[r2SCAN+rVV10] Ga3SbAs2 [C2, monoclinic]: calculated band gap = 0.69 eV
[DFT (r2SCAN)] TiS [P-6m2]: net magnetic moment = 0.00 μB/atom
[r2SCAN+rVV10] TaCuF8 [P21212, orthorhombic]: density = 5.59 g/cm³, energy above competing phases = 21 meV/atom, cohesive energy = 4.71 eV/atom
[PBEsol+DMFT at 600 K with a fixed double counting] Pd2Ni2H [P4/mmm, tetragonal], double counting: fixed, kelvin: 600: magnetic ions' share of the states at the poorer edge of the gap by DMFT, taken as 0 if there is no gap or a wide band sets it = 0.00 %
[r2SCAN+rVV10] W3As4Se12 [P31m], (10-13) surface (remark: may be polar): surface energy = 0.58 J/m2
[DFT (r2SCAN)] RuBa3P3 [P-1, triclinic]: volume = 30.5 Å³/atom
[DFT (r2SCAN)] Fe2AgNaS4 [P21, monoclinic]: bulk modulus = 51 GPa
[DFT (r2SCAN)] Al4Pd2RuFe [P4/mmm, tetragonal]: net magnetic moment = 0.00 μB/atom
[r2SCAN+rVV10] RbCaScS3 [P21/m]: density = 3.08 g/cm³, energy above competing phases = 36 meV/atom, cohesive energy = 4.88 eV/atom
[DFT (r2SCAN)] Sn3AlInN4 [P1, triclinic]: net magnetic moment = 0.00 μB/atom
[AMSET (on r2SCAN's bands)] Al2GaNaAs2Se2 [P-4m2, tetragonal], light: 520, lifetime: 1, gap: HSE06, bands: semilocal: mobility of electrons in the cell = 283.9 cm²/(V s), mobility of holes in the cell = 19.0 cm²/(V s)
[DFT (r2SCAN)] Ti7Rb6Te14 [R3, rhombohedral]: shear modulus = 17 GPa, Young's modulus = 42 GPa
[DFT (r2SCAN)] Nb21CrO17 [P4/mmm, tetragonal]: calculated band gap = 0.00 eV
[DFT (r2SCAN)] Ta3BC2 [Pmmn, orthorhombic]: density = 14.29 g/cm³, energy above competing phases = 8 meV/atom, cohesive energy = 8.29 eV/atom, states at Fermi level = 0.24 per eV per atom
[r2SCAN+rVV10] Bi2Ag2SrBa (211) [Pnnm, orthorhombic]: surface energy = 0.72 J/m2
[hybrid DFT (HSE06)] Ca2TeBr2 [P-3m1]: calculated least direct gap = 4.07 eV